DFT results

With r2SCAN+rVV10, we obtain for a β-Ga2O3 film (C2/m phase, (010) orientation, free-standing, 10 cation layers) (indices based on a 12.2 × 3.0 × 5.8 Å unit cell, Cl substituted for 2 O per 69 Å² on each face, 2 Cl per O removed) (remark: not checked against measurements) an average surface M–O_3c bond length of 1.91 Å and an average Bader charge of 3-fold coordinated surface O of -1.26 e.
With HSE06 on r2SCAN+rVV10 geometries, we obtain for vacancy-compensated Gd-doped Pca2₁ HfO2, Gd on 12.5% of cation sites and vacancies on 3.12% of O sites ((111) epitaxial film, biaxial strain of +2%, alloy modelled by one Hf28Gd4O62 SQS, spatially uniform switching by oxygen transit through the metal planes, via Pbcm) (remark: not checked against measurements) an energy barrier to polarisation reversal, ΔE_b of 214.0 meV per formula unit.
With PBEsol at r2SCAN's lattice, we obtain for the silicon-nitrogen pair (Si(Hf)–N(O)) in o-HfO2 [Pca21] (charge -1, at a 4-fold site of O, C1 symmetry, local vibrational mode: the highest of 3) (remark: its lab check passed, but had no case like this; the structure may be metastable in r2SCAN) a harm. freq. of 850 cm-1.
Calculations on the reaction MoF6* → MoF5* + F* on Mo(110) precovered with 14.3 Al per nm² (1.12 nm² cell) with harmonic transition-state theory on r2SCAN+rVV10//rev-vdW-DF2 (remark: the same calculation in rev-vdW-DF2 missed its lab check on clean surfaces' barriers; the saddle is mainly another motion than the bond's breaking; may be too fast, as any rise to the separated fragments isn't counted) yield a common logarithm of the reaction probability per molecule striking the surface from the gas at 300 °C of 0.0.
With r2SCAN+rVV10, we obtain for a surface Co atom (bonded to 7 Si, and to Mo of the adsorbate; 0.7 Å below the adsorbate-free surface's top heavy atom) beside intact adsorbed MoCl5 on bare CoSi2(111), ending in a Si-Co-Si trilayer (coverage 0.91 per nm²) (remark: at best metastable, as a reacted form is lower) a minimum bond distance r_min(Co–Si) of 2.16 Å, a d_max(Co–Si) of 2.33 Å and a surface–adsorbate Co–Mo bond length of 2.83 Å.
With ωB97M-V/SMD//B3LYP-D4, we obtain for water attack on cluster-modeled AlN (Al(OH)2(H2O)-NH2) with Al-N bond rupture in aqueous solution (+3 explicit H2O, pure H2O, hydrolysis) (remark: this method missed its lab check; includes the metal's uptake of water; the metal may hold too few waters) a G_rel of the reactant complex (RC) at 25 °C, with the infinitely separated reactants set to zero of 7.8 kJ mol⁻¹, a G(TS) − ΣG(isolated reactants) for Al–N bond cleavage at 25 °C of 34.3 kJ mol⁻¹ and a G(product complex) − G(separated reactants) at 25 °C of -7.4 kJ mol⁻¹.
With r2SCAN meta-GGA, we obtain for AlSb (F-43m) with C on 1.56% of the Sb sites (2.7×10²⁰ cm⁻³) (periodic array of neutral dopants, at the undoped r2SCAN+rVV10 lattice) (remark: not checked against measurements) a Δ(E_V − E_F) due to SOC for the undoped host with rigid bands at the same hole concentration p of 0.101 eV.
Calculations on free-standing TiO2 in the rutile structure (P42/mnm, (110) slab, thickness = 6 cation layers) (2×1 cell, bare, 1 La on Ti sites and 1 F on O sites per 38 Å² cell, dopants in the middle layers) with r2SCAN+rVV10 (remark: not checked against measurements) yield a ⟨ECoN⟩ of La of 5.4, a mean La–ligand bond length of 2.302 Å, an average q_Bader(La) of 2.14 e, a mean cation CN of F of 2, a mean F–ligand bond length of 2.060 Å and an average q_Bader(F) of -0.76 e.
Calculations on Be migration by the vacancy mechanism in θ-Al2O3 [C2/m] (path: the lowest for long-range travel along one line, on Al's site, paired with a vacancy of Al, charge -4) with r2SCAN meta-GGA (remark: the pair may not be bound; not checked against measurements) yield a diffusion energy barrier of 2.17 eV.
Calculations on an N atom (bonded to H, and to Ti of the surface) of intact adsorbed NH on bare TiN(100) (coverage 0.86 per nm²) with r2SCAN on r2SCAN+rVV10 geometries (remark: a bond of the surface opens) yield an initial-state Bader charge of N (no core hole) of -1.30 e, an atoms-in-molecules (AIM) charge on N with the core vacancy present and its charge counted of -1.22 e and a Bader electrons gained by the adsorbate upon core-hole creation (overestimates the charge transfer) of 0.69.
With TASK on r2SCAN geometries, we obtain for W-doped anatase TiO2 (I41/amd) with 3.12% of the Ti sites substituted (9.1×10²⁰ cm⁻³) (neutral dopants on a regular lattice, r2SCAN cell of the dopant-free crystal, SOC off) (remark: the same calculation in HSE06 missed its lab check) a m*_opt (undoped host, rigid bands, same electron concentration) of 1.13 m_0 and an unscreened plasma energy E_p for an equal density of conduction electrons in the frozen band structure of the undoped crystal of 1.50 eV.
With LAK on r2SCAN geometries, we obtain for an H atom (neighbours Ga at 1.56 Å (which has 3 O), Ga at 1.99 Å (3 O); nearest O at 2.52 and 2.61 Å) at an O vacancy holding one H (charge -1; as H on metal; the missing O was bonded to 2 Ga and 1 Zn; nearest metals Ga at 1.7 Å, Ga at 2.0 Å, Zn at 2.2 Å, Ga at 3.6 Å and Ga at 3.6 Å) in amorphous gallium-zinc oxide (1:1 Ga:Zn) (remark: such values missed their lab check, which had only other elements; a learned potential made the glass; metals trap two of the electrons) a quadrupolar coupling C_Q(²H) of 0.081 MHz and an electric field gradient asymmetry parameter of 0.19.
Calculations on Hf0.5Zr0.5O2:Sn (Pca2₁, Sn on 6.25% of cation sites) ((111) layer strained biaxially by +2%, random alloy modelled by a single Hf15Zr15Sn2O64 SQS, no domain walls, long axis as 1 and polarization direction as 3, fluorite taken as the nonpolar reference) with r2SCAN+rVV10 (remark: not checked against measurements) yield a stiffness matrix element C44 of 86 GPa, a stiffness matrix element C55 of 63 GPa and a stiffness matrix element C66 of 110 GPa.
With TASK, we obtain for O interstitial near the SiO2/Si3N4 interface (within amorphous Si3N4, 1.4 Å off interface 2, attached to 2 Si in charge state q = +2, to 2 Si in charge state q = -2) (remark: one site in one model; the glass itself may hold the carrier; includes a wider rearrangement of the stack; its depth differs with its charge; the same calculation in HSE06 missed its lab check) a (+1/0) charge transition level above the VBM of amorphous Si3N4 of 0.64 eV.
Calculations on the oxidative attack of peracetic acid on the Si–Ge bond of Si(GeH3)(SiH3)(OH)–GeH3 (a cluster mimicking SiGe) in aqueous medium (3 more waters included explicitly, 1 mol dm⁻³ etchant, oxidation proceeds stepwise) with LC-ωPBE-D3(BJ)/SMD//B3LYP-D4 (remark: this method missed its lab check; a structure keeps a stray imaginary mode) yield a G(product complex) − G(separated reactants) at 25 °C of -429.0 kJ mol⁻¹.
Calculations on adsorbed Al(CH3)2Cl → adsorbed Al(CH3)2 + adsorbed Cl on θ-CuAl2(101) with Al/Cu termination with harmonic transition-state theory on RPBE//rev-vdW-DF2 yield a log10 k_fwd (s⁻¹) at 200 °C of 12.7, a log10 k_fwd (s⁻¹) at 300 °C of 12.8, a log10 k_fwd (s⁻¹) at 400 °C of 12.9, a log10 of the reverse reaction rate per site in s⁻¹ at unit coverages and 300 °C of 12.4 and a common logarithm of the reaction probability per molecule striking the surface from the gas at 300 °C of -0.6.